We ran r2SCAN on tetragonal Hf₉InSn₂ (P4/mmm) and found that its mean Bader basin volume (Hf) is 19.5 Å³, its mean Bader basin volume (In) is 26.3 Å³ and its mean Bader basin volume (Sn) is 28.2 Å³. We ran r2SCAN on orthorhombic La₅Pt₆ (Cmmm) and found that its mean Bader basin volume (La) is 21.5 Å³ and its mean Bader basin volume (Pt) is 27.5 Å³. We ran r2SCAN on Sr3Pd7Ag2 (R-3m) and found that its mean Bader basin volume (Sr) is 18.1 Å³, its mean Bader basin volume (Pd) is 20.9 Å³ and its mean Bader basin volume (Ag) is 18.9 Å³. We ran r2SCAN on Y2NiIn3 (Pmm2) and found that its mean Bader basin volume (Y) is 17.2 Å³, its mean Bader basin volume (Ni) is 20.8 Å³ and its mean Bader basin volume (In) is 28.2 Å³. When hexagonal Mn₄Cu₂Ga₃ (P6̄m2) is calculated with r2SCAN, the mean Bader basin volume (Mn) is 12.7 Å³, the mean Bader basin volume (Cu) is 13.9 Å³ and the mean Bader basin volume (Ga) is 15.7 Å³. We ran r2SCAN on orthorhombic Ba₅Ag₂AuO (Cmc2₁) and found that its mean Bader basin volume (Ba) is 34.5 Å³, its mean Bader basin volume (Ag) is 50.2 Å³, its mean Bader basin volume (Au) is 47.4 Å³ and its mean Bader basin volume (O) is 19.3 Å³. When tetragonal ScRu₂RhC (P4/mmm) is calculated with r2SCAN, the mean Bader basin volume (Sc) is 9.9 Å³, the mean Bader basin volume (Ru) is 16.5 Å³, the mean Bader basin volume (Rh) is 16.4 Å³ and the mean Bader basin volume (C) is 7.4 Å³. When rhombohedral ZrSnO₃ (R3̄) is calculated with r2SCAN+rVV10, the mean Bader basin volume (Zr) is 10.1 Å³, the mean Bader basin volume (Sn) is 27.4 Å³ and the mean Bader basin volume (O) is 15.7 Å³. When orthorhombic KPbPO₄ (Pnma) is calculated with r2SCAN, the mean Bader basin volume (K) is 18.5 Å³, the mean Bader basin volume (Pb) is 21.4 Å³, the mean Bader basin volume (P) is 2.8 Å³ and the mean Bader basin volume (O) is 15.7 Å³. When trigonal Cs₃PmSb₂O₆ (P3̄m1) is calculated with r2SCAN, the mean Bader basin volume (Cs) is 34.5 Å³, the mean Bader basin volume (Pm) is 16.3 Å³, the mean Bader basin volume (Sb) is 28.4 Å³ and the mean Bader basin volume (O) is 16.5 Å³. When tetragonal ZrV₂Al₄ (I4/mmm) is calculated with r2SCAN, the mean Bader basin volume (Zr) is 16.2 Å³, the mean Bader basin volume (V) is 13.7 Å³ and the mean Bader basin volume (Al) is 17.2 Å³. We ran r2SCAN+U on ZnMnTi(PO4)3 (Cc) and found that its mean Bader basin volume (Zn) is 10.2 Å³, its mean Bader basin volume (Mn) is 7.6 Å³, its mean Bader basin volume (Ti) is 6.8 Å³, its mean Bader basin volume (P) is 2.8 Å³ and its mean Bader basin volume (O) is 15.1 Å³. We ran r2SCAN on cubic ZrNi₂Zn₂₀ (Fd3̄m) and found that its mean Bader basin volume (Zr) is 15.3 Å³, its mean Bader basin volume (Ni) is 12.6 Å³ and its mean Bader basin volume (Zn) is 14.1 Å³. We ran r2SCAN+U on monoclinic Sr₂CaCu₆(BO₃)₆ (C2) and found that its mean Bader basin volume (Sr) is 16.7 Å³, its mean Bader basin volume (Ca) is 12.5 Å³, its mean Bader basin volume (Cu) is 12.1 Å³, its mean Bader basin volume (B) is 1.6 Å³ and its mean Bader basin volume (O) is 14.9 Å³. We ran r2SCAN on trigonal NiCuBi₂ (P3̄m1) and found that its mean Bader basin volume (Ni) is 14.1 Å³, its mean Bader basin volume (Cu) is 14.7 Å³ and its mean Bader basin volume (Bi) is 26.2 Å³. We ran r2SCAN on orthorhombic TlPdPu₂S₄ (Cmcm) and found that its mean Bader basin volume (Tl) is 29.0 Å³, its mean Bader basin volume (Pd) is 18.9 Å³, its mean Bader basin volume (Pu) is 20.0 Å³ and its mean Bader basin volume (S) is 26.2 Å³.